{"compound": "Ti4N(110) surface", "space_group": "#65", "system": "Ti termination above Ti and N", "method": "DFT-r2SCAN", "surface energy [J/m2]": 2.19}
{"compound": "PtVTe5", "space_group": "#63", "method": "r2SCAN+rVV10", "nearest neighbours (Pt–Te) [Å]": 2.67, "nearest neighbours (V–Te) [Å]": 2.75}
{"compound": "K3HoV2O8", "space_group": "P-3m1", "system": "(0001) surface, ending in half a plane of K over O, from the bulk band edges", "method": "DFT-HSE06", "remark": "4f levels left out", "electron affinity [eV]": 2.16}
{"compound": "Ta3Ge", "space_group": "#82", "system": "dilute-limit P incorporation", "method": "DFT-r2SCAN", "remark": "it replaces Ge; with a chemical potential of -1.24 eV for the replaced atom", "heat of solution from its element [eV]": -2.59}